Calculations on PtIr3Sc2Si4 (No. 115) with r2SCAN yield a states at the Fermi level of 0.32 per eV per atom.